{"compound": "ordered Cs0.5Rb2K0.5Bi", "space_group": "P-6m2, hexagonal", "method": "r2SCAN+rVV10", "minimum cesium–bismuth bond distance d_min [Å]": 3.72, "minimum potassium–bismuth bond distance d_min [Å]": 3.72, "Rb–Rb nearest-neighbor distance [Å]": 3.74, "minimum rubidium–bismuth bond distance d_min [Å]": 3.75}
{"compound": "Ca2Sc2Bi2P", "space_group": "I4/mmm, tetragonal", "method": "r2SCAN+rVV10", "minimum scandium–phosphorus bond distance d_min [Å]": 2.45, "minimum calcium–phosphorus bond distance d_min [Å]": 2.79, "minimum calcium–bismuth bond distance d_min [Å]": 3.21}
{"compound": "Tl2InNpS4", "space_group": "P2/m", "method": "r2SCAN+rVV10", "minimum indium–sulfur bond distance d_min [Å]": 2.67, "minimum neptunium–sulfur bond distance d_min [Å]": 2.77, "minimum thallium–sulfur bond distance d_min [Å]": 3.16}
{"compound": "LaAgSi", "space_group": "P63mc", "method": "r²SCAN", "minimum silver–silicon bond distance d_min [Å]": 2.58, "minimum lanthanum–silicon bond distance d_min [Å]": 3.27}
{"compound": "BaMnIrAs2", "space_group": "I-4m2", "method": "r²SCAN", "minimum iridium–arsenic bond distance d_min [Å]": 2.49, "minimum manganese–arsenic bond distance d_min [Å]": 2.49, "minimum barium–arsenic bond distance d_min [Å]": 3.41}
{"compound": "BaPtZn3", "space_group": "Imma, orthorhombic", "method": "r²SCAN", "minimum platinum–zinc bond distance d_min [Å]": 2.48, "minimum barium–zinc bond distance d_min [Å]": 3.48}
{"compound": "LiCdScBr6", "space_group": "P-31c", "method": "r2SCAN+rVV10", "minimum scandium–bromine bond distance d_min [Å]": 2.65, "minimum cadmium–bromine bond distance d_min [Å]": 2.76, "minimum lithium–bromine bond distance d_min [Å]": 2.78}
{"compound": "Sc2Ru5ZnB2", "space_group": "P4/mbm", "method": "r²SCAN", "minimum ruthenium–boron bond distance d_min [Å]": 2.17, "minimum ruthenium–zinc bond distance d_min [Å]": 2.59, "minimum scandium–boron bond distance d_min [Å]": 2.63}
{"compound": "K4Cr2O7", "space_group": "C2, monoclinic", "method": "r2SCAN+U", "minimum chromium–oxygen bond distance d_min [Å]": 1.66, "minimum potassium–oxygen bond distance d_min [Å]": 2.54}
{"compound": "Ce2CoTiS5", "space_group": "Cmc21", "method": "r²SCAN", "minimum cobalt–sulfur bond distance d_min [Å]": 2.24, "minimum titanium–sulfur bond distance d_min [Å]": 2.37, "minimum cerium–sulfur bond distance d_min [Å]": 2.87}
{"compound": "ordered NaAuSe0.5S0.5", "space_group": "Amm2, orthorhombic", "method": "r²SCAN", "minimum gold–sulfur bond distance d_min [Å]": 2.31, "minimum gold–selenium bond distance d_min [Å]": 2.43, "minimum sodium–selenium bond distance d_min [Å]": 2.88, "minimum sodium–sulfur bond distance d_min [Å]": 2.89}
{"compound": "Li2CoAlO4", "space_group": "C2/m", "method": "r2SCAN+U", "minimum aluminum–oxygen bond distance d_min [Å]": 1.90, "minimum cobalt–oxygen bond distance d_min [Å]": 1.92, "minimum lithium–oxygen bond distance d_min [Å]": 2.06}